the gas-phase reaction SnCl3(O2CH) → SnCl3 + O2CH; r²SCAN-D4//PBE0-D3(BJ) (remark: not checked against measurements); bond dissociation energy at 298 K (as an enthalpy) 309.5 kJ/mol
gas-phase reaction CoEt(CO)4 → CoEt(CO)3 + CO; ωB97M-V//PBE0-D3(BJ) in PySCF (remark: this method missed its lab check); bond dissociation energy at 298 K (as an enthalpy) 79.4 kJ/mol